Computed values

According to PBEsol, Mg2Ta2O7 (C2/m) has an average distance from the Ta site to its 4 nearest neighbors of 1.879 Å.